Formula  Symmetry  System  Functional  Remark  Result
gas-phase reaction SiBr4 → SiBr3 + Br  -  -  a collision-limit estimate on PBE0-D3(BJ) with Lindemann falloff  not checked against measurements  log10 of the upper limit to the rate constant in s⁻¹ at 300 °C in 100 Pa of N2 -16.0
Br-loss channel forming CClI2⁻ in DEA to gaseous CClBrI2  -  -  B2GP-PLYP-D3(BJ)//ωB97X-D3(BJ)  not checked against measurements  E_th (thermochemical, 0 K) -0.05 eV
iodine adatom layer on the CoSi(100) surface exposing both cobalt and silicon  -  supercell area of 1.17 nm²  r2SCAN+rVV10//rev-vdW-DF2  not checked against measurements; the slab's lower magnetic state isn't used  mean reaction energy per adsorbate for forming the adlayer from I2(g), at 0.9 nm⁻² -1.74 eV; mean reaction energy per adsorbate for forming the adlayer from I2(g), at 1.7 nm⁻² -1.76 eV; mean reaction energy per adsorbate for forming the adlayer from I2(g), at 2.6 nm⁻² -1.75 eV; mean reaction energy per adsorbate for forming the adlayer from I2(g), at 3.4 nm⁻² -1.76 eV; mean reaction energy per adsorbate for forming the adlayer from I2(g), at 4.3 nm⁻² -1.75 eV; mean reaction energy per adsorbate for forming the adlayer from I2(g), at 5.1 nm⁻² -1.76 eV
indium gallium zinc oxide (InGaZnO4)  P2/m, monoclinic  Se replacing O (SeO), row-ordered Ga/Zn, charge state +4, at the O site coordinated to 1 Ga (1.94 Å) and 3 In (2.21–2.23 Å)  DFT-r2SCAN  such values missed their lab check  initial-state O 1s BE shift vs. pristine bulk (one atom at 3.1 Å from the defect center, highest-valued of 3 distinct environments there) 1.42 eV; ΔE_B(O 1s) w.r.t. perfect bulk (initial-state approx., 1 atom, 3.3 Å from defect center) 1.43 eV; ΔE_B(O 1s) w.r.t. perfect bulk (initial-state approx., 1 atom, 3.4 Å from defect center) 1.43 eV; ΔE_B(O 1s) w.r.t. perfect bulk (initial-state approx., 1 atom, 4.2 Å from defect center) 2.09 eV; ΔE_B(O 1s) w.r.t. perfect bulk (initial-state approx., 1 atom, 4.7 Å from defect center) 1.67 eV
hydrolytic cleavage of the silicon–carbon bond of the low-k organosilicate model compound SiF3-CH3 by H3O⁺ in aqueous acid  -  2 extra explicit H2O, [etchant] = 1 M, associative pathway  ωB97M-V/SMD//B3LYP-D4  this method missed its lab check; probably too high, as the hydronium must stay beside the bond  complexation free energy at 25 °C (reactant complex minus separated reactants) 37.1 kJ/mol; relative Gibbs energy of the intermediate adduct (25 °C, separated reactants taken as zero) 65.7 kJ/mol; Gibbs energy of the second transition state relative to the separated reactants (Si-O forms, Si-C breaks and 2 H transfers, 25 °C) 186.5 kJ/mol; ΔG of the product complex vs. separated reactants (25 °C) -22.0 kJ/mol
TiN(111) having a complete layer of O at the next N positions with H on one O in three, as against amorphous SiO2 with 4.1 OH/nm²  -  initial uptake of MoCl5 with no inhibitor, precursor pressure of 10 Pa  transition-state theory on rev-vdW-DF2//r2SCAN+rVV10 (no better than guessing on published processes)  this method missed its lab check on sticking probabilities; first steps on ideal surfaces, not a film's selectivity; one patch of a glass that a learned potential made; the slab has a lower form; this approach missed its lab check on selectivity; uptake on SiO2 may be too low  decades of uptake selectivity, oxidised TiN over SiO2, at 250 °C 2.0; decades of uptake selectivity, oxidised TiN over SiO2, at 400 °C 2.5; decades of uptake selectivity, oxidised TiN over SiO2, at 550 °C 2.8
zincblende GeSi  -  Fe replacing Ge (FeGe), ordered model, q = -1, S = 1/2, without phonon-carrier scattering  r2SCAN + T-matrix and Boltzmann transport  this method missed its lab check on dopants that give free carriers; leaves out scattering by the defect's spin or reorientation; rough, as its electronic state depends on the k-points; the real, disordered material conducts heat much less well  critical defect concentration for a 10% drop in κ_L at 300 K 5.1e+17 cm^-3; critical defect concentration for a 50% drop in κ_L at 300 K 1.6e+19 cm^-3
gaseous dimanganese decacarbonyl (Mn2(CO)10)  -  O atom (bonded to C; one of 10 alike), isolated gas-phase molecule  r2SCAN+rVV10  -  d_O-C 1.14 Å
the reaction CH2C* → CH2* + C* on Al-terminated RuAl(100)  -  -  r2SCAN+rVV10//rev-vdW-DF2  the same calculation in rev-vdW-DF2 missed its lab check  forward activation barrier from the adsorbed reactant 1.93 eV
3C-SiC (F-43m) with As on 3.7% of the Si sites (1.8×10²¹ cm⁻³)  -  periodic array of neutral dopants, at the undoped r2SCAN lattice, no spin-orbit coupling  TASK on r2SCAN geometries  not checked against measurements  Fermi level relative to the conduction band minimum 0.754 eV
amorphous Ga2O3  -  O atom (bonded to 3 Ga; 2.91 Å from the defect) at an O vacancy holding one H (charge -1; as H on metal; the missing O was bonded to 3 Ga; nearest metals Ga at 1.7 Å, Ga at 1.8 Å, Ga at 2.5 Å, Ga at 3.0 Å and Ga at 3.7 Å)  LAK on r2SCAN geometries  such values missed their lab check; a learned potential made the glass; metals trap two of the electrons, and in HSE06 such forms are almost never as stable as charge +1  ¹⁷O quadrupolar coupling constant C_Q 5.95 MHz
gas-phase ligand-exchange reaction IrCl3 + Zn(C2H5)2 → Ir(C2H5)Cl2 + Zn(C2H5)Cl  -  -  ωB97X-D3(BJ)  -  ΔS‡(298 K, 1 bar) from separated reactants on the triplet surface -188.8 J/(mol K); ZPE correction to ΔH‡ (triplet surface, relative to separated reactants) 3.3 kJ/mol
a-TiO2 with a surface OH coverage of 4.1 per nm²  -  tetrakis(dimethylamido)hafnium adsorbed on a full inhibitor layer of trimethoxy(propyl)silane (bound by Si(nPr)(OMe)3 + H* → SiC5H13O2* + CH4O; 2.0 per nm²), less one molecule per cell,, surface cell area 1.46 nm²  rev-vdW-DF2//r2SCAN+rVV10  not checked against measurements; one patch of a glass that a learned potential made  energy change on adsorption of the intact molecule (negative if bound) -0.87 eV
C out-diffusion at the Ta(110) surface  -  carbon at 1.6 atoms/nm², resurfacing from the most favorable site at most 2.15 Å deep to the most favorable surface site  rev-vdW-DF2 + harmonic transition-state theory  -  log10 k (k in s⁻¹) at 200 °C 0.0; log10 k (k in s⁻¹) at 300 °C 2.3; log10 k (k in s⁻¹) at 400 °C 3.9
gaseous CuCl(CO)  -  -  PBE0-D3(BJ)  -  molecular dipole moment 4.49 D; ε_HOMO -7.97 eV; calculated HOMO/LUMO gap, ΔE_H-L 5.42 eV; vibrational zero-point energy 24.3 kJ/mol; S⦵(298 K) 290 J/(mol K); harmonic wavenumber of the strongest infrared band 2240 1/cm
NH2 on Mo(110) in the presence of preadsorbed Cp (2.3 × 10¹⁴ cm⁻²)  -  supercell area of 1.75 nm²  rev-vdW-DF2  -  nearest surface Mo distance from adsorbate N 2.18 Å; N–H bond distance in the adsorbate 1.02 Å
fluorine-terminated m-HfO2(-111) with a F surface density of 18.3 nm⁻²  -  ligand transfer F* + B(CH3)3 → CH3* + BF(CH3)2, which hands CH3 to a top Hf atom (originally bonded to 5 F and 3 O), 1.31 nm² supercell  r2SCAN+rVV10  the starting site has a lower form; the surface is metastable, as it has a lower form  TS Bader partial charge on the reacting Hf atom 2.73 e; TS Bader partial charge on the reacting F atom -0.83 e; TS Bader partial charge on the reacting B atom 2.13 e; TS Bader partial charge on the reacting C atom -0.46 e
Al4Ca  I4/mmm, tetragonal  Ca-rich by 0.2 at.%  RPBE + dilute-defect thermodynamics  the same calculation in r2SCAN missed its lab check on diffusion in compounds; a lower path may exist  effective activation energy of Ca interstitial diffusion along the c axis at 300 °C (formation + migration) 3.40 eV
amorphous multicomponent oxide with In, Ga and Zn cations in a mole ratio of 4:2:3  -  In atom (neighbours O at 2.07, 2.11, 2.12 and 2.13 Å; H at 1.89 Å; nearest metal In at 3.25 Å; 1.89 Å from the defect) at an O vacancy holding one H (charge +1; as H on metal; the missing O was bonded to 3 In and 1 Zn; nearest metals In at 2.1 Å, In at 2.3 Å, Zn at 2.4 Å, In at 2.7 Å and Zn at 3.1 Å)  LAK on r2SCAN geometries  such values missed their lab check, which had only other elements; a learned potential made the glass  ¹¹⁵In C_Q -216 MHz; asymmetry η_Q of the quadrupole coupling tensor 0.88
gas-phase dissociative ionization e⁻ + Ni(CO)3(NCMe) → Ni(CO)3⁺ + MeCN + 2 e⁻  -  NCMe: acetonitrile  r2SCAN-D4//ωB97X-D3(BJ)  not checked against measurements; the double hybrid and the other functionals disagree  E_th (thermochemical, 0 K) 9.47 eV
single gas-phase pair of neutral Zn atoms  -  lowest-energy electronic solution found, vs. two non-interacting atoms  scalar-relativistic ωB97M-V  not checked against measurements  two-body interaction energy at 2 Å separation 1.837 eV; two-body interaction energy at 2.2 Å separation 0.906 eV; two-body interaction energy at 2.4 Å separation 0.445 eV; two-body interaction energy at 2.6 Å separation 0.210 eV; two-body interaction energy at 2.8 Å separation 0.088 eV
methylated amorphous SiO2 as a model for SiOCH, with 2.8 Si–CH3 nm⁻² and 1.4 OH nm⁻²  -  reaction O-H* + SiPh(OMe)3 → O-SiPh(OMe)2* + MeOH (SiPh(OMe)3 = trimethoxy(phenyl)silane), supercell area 1.45 nm², p_gas = 10 Pa  transition-state theory on optB88-vdW//r2SCAN+rVV10  r2SCAN+rVV10 missed its lab check on sticking probabilities; one patch of a glass that a learned potential made; the slab may have a lower form  Arrhenius activation energy referenced to the adsorbed state at 250 °C 1.31 eV; lg(k/s⁻¹) for the reaction starting from the adsorbed state, 250 °C -1.3; common logarithm of the rate coefficient for the reverse process (per second) at 250 °C -1.0; log10 of the fraction of impinging molecules that react at 250 °C -8.3
S-doped InP (F-43m, 7.3×10²⁰ cm⁻³, 3.7% of P sites substituted)  -  periodic impurity array (q = 0), undoped r2SCAN+rVV10 latt. params., w/o SOC  TASK on r2SCAN geometries  the same calculation in HSE06 missed its lab check  calculated doping-induced band gap change between the host-like band edges -0.113 eV
Ta2AlC MAX phase  P63/mmc  r2SCAN structure  HSE06 + Boltzmann transport with a constant mean free path  the same calculation in r2SCAN missed its lab check; so anisotropic that a polycrystal's value can lie far from the mean  initial slope dρ_H/dB of the ordinary Hall resistivity for B ∥ a at 295 K (negative if electron-like) -4.31 ×10⁻¹⁰ m³/C; ordinary Hall coefficient R_0 in the low-field limit (T = 295 K, H ∥ c, negative for electrons) -1.36 ×10⁻¹⁰ m³/C; ordinary R_H at 295 K (low-field limit, directional average, negative if electron-like) -3.33 ×10⁻¹⁰ m³/C